First-principles data

At the GGA-PBEsol level, TiAg5 (Cmmm) (on the lattice of MnAg5) shows a density of states within about 0.2 eV of the Fermi level of 0.792 states/eV per atom, a spin polarisation near the Fermi level of 32.06 % and a largest spin moment on one atom of 0.764 μB. At the PBEsol+SOC level, Fe2Si (P-62m) (at 6 GPa) shows a density of states within about 0.2 eV of the Fermi level of 0.875 states/eV per atom, a largest spin moment on one atom of 1.831 μB and a largest orbital moment on one atom, in size of 0.055 μB. At the LDA level, tetragonal Ta4Pt5 (#139) (on the lattice of Ta4Co5) shows a density of states within about 0.2 eV of the Fermi level of 0.779 states/eV per atom. According to HSE, hexagonal LuNi5 (#191) (+3% uniaxial strain along [0001]) (remark: doubtful: the run may have ended in a false, metastable or unconverged electronic or spin state) has a density of states within about 0.2 eV of the Fermi level of 0.348 states/eV per atom, a spin polarisation near the Fermi level of -29.95 % and a largest spin moment on one atom of 0.852 μB. According to r2SCAN+rVV10, RhRu7 (Fm-3m) has a density of states within about 0.2 eV of the Fermi level of 0.964 states/eV per atom. At the rVV10 level, trigonal Sc2C (#164) shows a density of states within about 0.2 eV of the Fermi level of 0.902 states/eV per atom and a mean Fermi velocity of 1.960 10⁵ m/s. At the r²SCAN level, Ta4SnC2As (P-6m2) shows a density of states within about 0.2 eV of the Fermi level of 0.376 states/eV per atom, a shear modulus (Hill average) of 98.58 GPa, a Young's modulus (Hill average) of 254.4 GPa, an elastic constant C11 of 304.0 GPa, an elastic constant C12 of 121.5 GPa and an elastic constant C13 of 165.7 GPa. At the optB88-vdW level, orthorhombic ZrVTi2Si4 (#47) shows a density of states within about 0.2 eV of the Fermi level of 0.561 states/eV per atom. At the HSE level, tetragonal Np (#129) shows a density of states within about 0.2 eV of the Fermi level of 1.001 states/eV per atom, a mean Fermi velocity of 3.389 10⁵ m/s and an energy relative to the Pnma structure of 152.1 meV/atom. According to vdW-DF-C09, monoclinic SbB3P3As (#8) has a density of states within about 0.2 eV of the Fermi level of 0.176 states/eV per atom. At the GGA-PBEsol level, Rh4NiCu (P3m1) (-0.8% uniaxial strain along [0001]) shows a density of states within about 0.2 eV of the Fermi level of 1.500 states/eV per atom, a spin polarisation near the Fermi level of -6.33 %, a largest spin moment on one atom of 0.719 μB, an energy relative to the unstrained cell of 0.803 meV/atom and a uniaxial stress, positive in tension of -2.459 GPa. According to LAK, orthorhombic Os2Fe4GaSn (#38) (+1.2% biaxial strain in the (010) plane) has a density of states within about 0.2 eV of the Fermi level of 0.416 states/eV per atom, a spin polarisation near the Fermi level of -24.30 % and a largest spin moment on one atom of 2.930 μB. At the optPBE-vdW level, tetragonal MgTaOs2 (#123) shows a density of states within about 0.2 eV of the Fermi level of 0.674 states/eV per atom and a mean Fermi velocity of 4.299 10⁵ m/s. At the MS-B86bl level, cubic Fe2CoGe (#216) (+2% biaxial strain in the (110) plane, other dimensions held) shows a density of states within about 0.2 eV of the Fermi level of 0.517 states/eV per atom, a mean Fermi velocity of 3.584 10⁵ m/s, a spin polarisation near the Fermi level of 14.43 % and a largest spin moment on one atom of 2.725 μB. According to HISS, Ba3Ga2Ge2 (Immm) has a density of states within about 0.2 eV of the Fermi level of 0.263 states/eV per atom, a shear modulus (Hill average) of 26.41 GPa, a Young's modulus (Hill average) of 64.25 GPa, a Poisson's ratio (Hill average) of 0.216, a longitudinal speed of sound in a polycrystal of 3.706 km/s and a transverse speed of sound in a polycrystal of 2.230 km/s. At the AM05 level, rhombohedral Bi (remark: doubtful: the k-mesh, or the interpolation on it, may be too coarse) shows a density of states within about 0.2 eV of the Fermi level of 0.116 states/eV per atom.